Compound; System; Method; Remark; Result
α-bismuth triselenide; Na incorporated on the Bi sublattice; HSE06 hybrid DFT; "a charge may not be stable; a further charge may be stable; this method missed its lab check"; "highest stable charge q 2 e; q_min (lowest stable charge state) -2 e"
As vacancy–F complex in the interface region of Al2O3 on the Ga-terminated (001) surface of GaAs; GaAs side, 1.7 Å from interface 1, i.e. the upper (001) face of GaAs with cation termination meeting Al2O3; r2SCAN meta-GGA; "one site in one model; the defect moves or rebonds away from this site; includes a wider rearrangement of the stack; its depth differs with its charge; not checked against measurements"; "E_bind of F (isolated-atom reference, positive = stable against loss of the atom), same charge 0 with and without the atom 5.46 eV; E_bind of F (isolated-atom reference, positive = stable against loss of the atom), same charge -2 with and without the atom 5.43 eV; F binding energy E_b (free-atom reference, positive if bound, E_F at the GaAs CBM) 5.11 eV"
β-trisilicon tetranitride; complex of a Si-on-N antisite and Mg incorporated on the Si sublattice, q = -1, N site (3 × Si, 1.73 Å); r2SCAN meta-GGA; "such values missed their lab check; the frozen core may make Si's shifts 10 to 20% too large"; "Si 2p binding energy shift from the defect-free crystal in the initial-state approximation, for one atom 3.2 Å from the defect centre (lower value of 2 site types at this distance) -1.10 eV; initial-state Si 2p core-level shift (CLS, binding-energy scale) from pristine bulk for one atom in the shell 3.2 Å from the defect center, higher in value of the shell's 2 site classes -0.92 eV; Si 2p initial-state CLS (binding-energy scale, perfect-crystal reference) of one atom at a distance of 3.3 Å from the defect centre -0.90 eV"
reaction Ir(C2H4)2(Cp)* → Ir(C2H4)2* + (Cp)* on Ir(211) precovered with 1.6 (Cp) per nm²; simulation cell of 1.82 nm² in the surface plane; harmonic transition-state theory on rev-vdW-DF2; "this method missed its lab check on clean surfaces' barriers; the barrier may be too high, as the path starts above the reactants' lowest state; the saddle has no imaginary mode on a rigid slab; may be too fast, as any rise to the separated fragments isn't counted"; log10 of the reactive sticking coefficient at 300 °C, neglecting site blocking by the layer 0.0
fluorinated monoclinic ZrO2(-111) surface at a F coverage of 18.0 nm⁻²; "ligand transfer F* + AlCl(CH3)2 → CH3* + AlFCl(CH3), which hands CH3 to a top Zr atom (originally bonded to 5 F and 3 O; already with 2 CH3 in place of as many F), lateral cell area of 1.33 nm²"; transition-state theory on r2SCAN+rVV10; "this method missed its lab check on barriers; a higher saddle may lie on the way; a surface atom is also pulled from its site; the barrier may be largely the molecule's release from another site; the products lie above the transition state; the starting surface has a lower form; the surface is metastable, as it has a lower form"; "log10 of the rate in s⁻¹ at which a free site reacts over the barrier with the gas at 1 Torr, 250 °C -2.9; log10 of the rate in s⁻¹ at which a free site reacts over the barrier with the gas at 1 Torr, 350 °C -2.5; log10 of the rate coefficient in s⁻¹ for crossing the activation barrier from the adsorbed state, 150 °C -6.4; log10 of the rate coefficient in s⁻¹ for crossing the activation barrier from the adsorbed state, 250 °C -2.9; log10 of the rate coefficient in s⁻¹ for crossing the activation barrier from the adsorbed state, 350 °C -0.4"
gaseous Cr(O)H(NMe2); name: (dimethylamido)hydridooxochromium; ωB97M-V//ωB97X-D3(BJ); "not checked against measurements; spin-contaminated"; adiabatic ionization energy 8.15 eV
cubic diamond (carbon); substitutional W, charge +1, spin 1/2, about D2d symmetry, nucleus: C with 4 C at 1.50 to 1.56 Å, 2.61 Å from the atom with the most spin, mean of 8 alike; r2SCAN on HSE06 geometries; in a test radical the isotropic part was over 25% off the all-electron value; "carbon-13 contact hyperfine coupling 35.7 MHz; anisotropic ¹³C HFC A_aniso (A∥ = A_iso + 2A_aniso) 2.52 MHz"
amorphous oxide of In and Zn in the atomic ratio 5:1; O atom (neighbours Zn at 1.91 Å (which has 4 O), Zn at 1.94 Å (5 O), In at 2.07 Å (5 O), In at 2.34 Å (6 O)), melt-quench model no. 5, without defects, 1 eV smearing, energy calibration from the experimental ZnO peak position; LAK with a full core hole on r2SCAN geometries; "not checked against measurements; a learned potential made the glass"; "absolute height of the 1st of 2 peaks in the oxygen K-edge absorption spectrum 0.95 Mb; cross section at the 2nd of 2 maxima in the O K-edge NEXAFS 0.41 Mb"
antipolar orthorhombic Pbca HfO2 with a beryllium cation fraction of 3.12% and a compensating oxygen-vacancy concentration of 1.56% of O sites; coherent with the (111) plane of the polar phase at -2% biaxial strain, in its own most stable orientation, one SQS supercell (Hf31BeO63); r2SCAN+rVV10; -; "average effective coordination number of Be 3.0; average first-shell bond length of Be 1.573 angstrom; average effective coordination number of Hf 6.7; average first-shell bond length of Hf 2.116 angstrom; average effective coordination number of O 3.3; average first-shell bond length of O 2.090 angstrom"
gas-phase dissociation AlMe3(NMe3) → AlMe2(NMe3) + CH3; -; CCSD(T)//ωB97X-D3(BJ); not checked against measurements; dissociation energy at 0 K 3.68 eV
BH2N(C(CH3)(NCH(CH3)2))(CH(CH3)2)* → iPr-amd* + BH2* on Co(0001); iPr-amd: N,N'-diisopropylacetamidinate; rev-vdW-DF2; "this method missed its lab check; a lower, chelated state may have been missed"; E_a from the adsorbed reactant 1.00 eV
a free-standing (111) film of 5 cation layers cut from cubic (Fm-3m) HfO2; with 2 × (O replaced by 2 F) on each face per 44 Å² cell; one-shot HSE06 on r2SCAN+rVV10 orbitals and geometries; "not checked against measurements; the film left that phase as it relaxed, and what it became depends on the search; the k-mesh can miss a band edge"; "average ionization potential of the two surfaces 10.21 eV; depth of the conduction band minimum below the vacuum level, averaged over both faces 3.52 eV; calculated bandgap (counting any surface states) 6.7 eV"